Q: What does scalar-relativistic CCSD(T) give for the isolated neutral Na–Al diatomic system (lowest electronic state found, relative to the separate atoms) (remark: not checked against measurements)?
A: The pair potential V(r) at r = 1.4 Å is 9.129 eV, the pair potential V(r) at r = 1.5 Å is 6.913 eV, the pair potential V(r) at r = 1.6 Å is 5.270 eV, the pair potential V(r) at r = 1.8 Å is 3.026 eV, the pair potential V(r) at r = 2 Å is 1.608 eV and the pair potential V(r) at r = 2.2 Å is 0.572 eV.

Task: estimate the ωB97M-V//ωB97X-D3(BJ) result for the gas-phase dissociation RuCp(SiH3)(CO) → RuCp(CO) + SiH3 (remark: not checked against measurements).
Answer: bond dissociation energy at 0 K 3.47 eV

Task: estimate the DD-PBE0 result for H_i in a-In-Ga-Zn-O (In:Ga:Zn = 4:1:1) (174-atom sample no. 2, Fermi level at the conduction band minimum, against ½H2) (remark: a learned potential made the glass; the activation energy is too high, to judge by measurements).
Answer: E_f + E_m (lowest formation energy, long-range migration barrier), q = +1 0.34 eV

Q: What does HSE06 give for a carbon–silicon defect pair (CO–SiHf) in m-HfO2 (charge +1, spin 1/2, on the O site with 4 Hf at a mean 2.20 Å, about C1 symmetry, nucleus: Hf with 7 O at 2.01 to 2.37 Å, 3.37 Å from the atom with the most spin) (remark: this charge is never the stable one; the isotropic part lacks core polarization)?
A: The ¹⁷⁷Hf A-tensor eigenvalue of smallest magnitude is 8.62 MHz, the hafnium-177 hyperfine interaction tensor eigenvalue with the middle absolute value is 8.68 MHz and the principal component of A(¹⁷⁷Hf) with the largest absolute value is 13.2 MHz.

Task: estimate the optB88-vdW//rev-vdW-DF2 result for the reaction Ru(acac)(CO)2* → Ru(acac)(CO)* + CO* on Al-terminated RuAl(100) (acac: acetylacetonate) (remark: the same calculation in rev-vdW-DF2 missed its lab check).
Answer: activation energy (E_a) relative to the adsorbed reactant state 1.55 eV

Q: What does ωB97M-V//ωB97X-D3(BJ) give for the NO⁻ + Co(CO)(OH2) fragmentation channel in DEA to gaseous Co(CO)(NO)(OH2) (remark: not checked against measurements; spin-contaminated)?
A: The thermodynamic energy threshold E_thr at 0 K is 1.46 eV.

Task: estimate the rev-vdW-DF2 result for solid In(C5H7O3)3 (C5H7O3 has SMILES COC(=O)C=C(C)[O-]) (molecular crystal, space group P-1, 2 formula units per primitive cell, hypothetical packing copied from the Al analogue).
Answer: calculated density 1.650 g/cm^3

Task: estimate the ωB97X-D3(BJ) result for the SiBr4 + CH3 → SiBr3 + CH3Br TS (abstraction, gas phase) (doublet path).
Answer: bond-breaking Si···Br distance 2.54 Å, Mayer bond order of the scissile silicon–bromine bond 0.68, r_C–Br (forming bond) 2.08 Å and forming-bond C-Br Mayer BO 0.71

Q: What does rev-vdW-DF2 give for Al(CH3)/Al3Ti(110) (Al-terminated) (remark: this method missed its lab check)?
A: The E_f [reference phases: Al(s), CH4(g), H2(g)] is 0.01 eV.

Q: What does r²SCAN give for an O atom (neighbours Ga at 1.87 Å (which has 4 O), Zn at 1.96 Å (4 O), In at 2.04 Å (5 O)) in a-InGaZnO4 (low density, 5.24 g/cc) (defect-free, quenched sample 3) (remark: not checked against measurements; a learned potential made the glass)?
A: The initial-state contribution to the O 1s binding energy shift from the average over O atoms in the defect-free film is 0.00 eV.

Task: estimate the ωB97M(2)//PBE0-D3(BJ) result for the gas-phase reaction Hf(SiH3)4 → Hf(SiH3)3 + SiH3 (remark: not checked against measurements).
Answer: bond dissociation enthalpy at 298 K 250.8 kJ mol⁻¹

Task: estimate the PBEsol with a finer k-mesh on r2SCAN+rVV10 geometries result for a short-circuited Rh(001)/PbTiO3(001)/Rh(001) capacitor with a tetragonal P4mm film (17 cation planes thick, ending in PbO, fcc Rh strained to fit the film, abrupt single-domain model) (remark: the same calculation in r2SCAN+rVV10 missed its lab check; includes any change in the interface's bonding).
Answer: Φ_n(P away from electrode) − Φ_n(P toward electrode) 0.20 eV

Q: What does binary-encounter-Bethe (BEB) theory on Hartree-Fock orbitals with an ωB97M-V threshold give for gaseous CuF(dmap) (name: (1-dimethylamino-2-propoxo)fluorocopper) (remark: not checked against measurements; Hartree-Fock's electronic state may differ from DFT's)?
A: The peak total electron-impact ionisation cross-section is 18.6 Å² and the electron kinetic energy at the ionisation cross-section peak (E_peak) is 92 eV.

Task: estimate the r²SCAN result for O_i in a-In-Ga-Zn-O (In:Ga:Zn = 3:1:1) (charge -2, as an oxide ion, with O bonded to Ga at 1.88 Å, In at 2.04 Å, In at 2.14 Å) (remark: a learned potential made the glass).
Answer: highest defect-mode frequency in the harmonic, fixed-host approximation 607 cm^-1 and Bader effective charge of that O -1.30 e

Task: estimate the r2SCAN on PBEsol geometries result for antisite disorder in CuAl (C2/m) (long-range order parameter 0.50, where 1 is ordered and 0 random) (remark: not fully relaxed).
Answer: Fermi-level DOS per atom 0.24 states/(eV atom) and ΔE per atom with respect to the ideal crystal 0.129 eV/atom

Task: estimate the LC-ωPBE-D3(BJ)/SMD//B3LYP-D4 result for the oxidation of the Ge–Ge bond in the germanium cluster model GeF3–GeH3 by HO2⁻ in aqueous solution (3 further explicit waters, etchant at 1 mol/L, multistep oxidation) (remark: this method missed its lab check).
Answer: Gibbs free energy of the reactant complex relative to the separated reactants at 25 °C 35.3 kJ mol⁻¹, Gibbs free energy at 25 °C of adduct intermediate Int1 referenced to the infinitely separated reactants -45.0 kJ mol⁻¹, ΔG(IM2) relative to isolated reactants (adduct, T = 25 °C) -19.9 kJ mol⁻¹, Gibbs free energy of the third transition state (Ge–O cleavage with 2 H transfers) relative to the separated reactants at 25 °C 4.4 kJ mol⁻¹, G_rel of the 3rd intermediate (adduct, T = 25 °C, zero at isolated reactants) -56.9 kJ mol⁻¹ and ΔG of adduct intermediate IM4 with respect to the separate reactants at 25 °C 12.7 kJ mol⁻¹